Computed values

C substituting for Si close to the interface of SiO2 with the polar 4H-SiC surfaces, 3.8 Å into the 4H-SiC from interface 2, the C face, (000-1), of 4H-SiC against SiO2, at a site bonded to 4 C | HSE (remark: one site in one model; shallow levels aren't counted) | stable charge state across the 4H-SiC band gap 0.00 e